DFT results

Calculations on an F atom (bonded to Si of the surface; one of 2 alike) of reacted XeF2 (split into Xe (on Si) and 2 × F (on Si)) on bare β-Si3N4(0001) (coverage 0.67 per nm²) with HSE06 ΔSCF on r²SCAN+rVV10 geometries (remark: not checked against measurements; the surface is metastable, as it has a lower form; other products may be lower) yield a F 1s binding energy shift relative to F bonded to Xe in gas-phase XeF2 of 0.64 eV.